According to r²SCAN+SOC, Sr$_{2}$IrAgC [P4/mmm, #123] has an E$_{f}$ of -0.3 eV atom⁻¹.
According to rSCAN, Ca$_{4}$As$_{2}$HBr [R-3m, #166] has an E$_{f}$ of -1.4 eV atom⁻¹.
At the r2SCAN level, SrCu$_{2}$Si [P6$_{3}$/mmc, #194] shows an E$_{f}$ of -0.3 eV atom⁻¹.
According to r2SCAN, Ba$_{2}$LuO$_{3}$F [P4/nmm, #129] has an E$_{f}$ of -3.5 eV atom⁻¹.
At the HSE06 level, TiWTaC$_{3}$ [P3m1, #156] shows an E$_{f}$ of -0.6 eV atom⁻¹.
At the rev-vdW-DF2 level, Hg5Zn2S7 [I-4m2] shows an E$_{f}$ of -0.4 eV atom⁻¹.
According to optB88-vdW, HfSiC$_{2}$ [Pmn2$_{1}$, #31] (remark: doubtful: it includes the strain energy of another functional's geometry) has an E$_{f}$ of -0.3 eV atom⁻¹.
According to PBEsol, HfTi$_{2}$SiC$_{4}$ [P3m1, #156] has an E$_{f}$ of -0.2 eV atom⁻¹.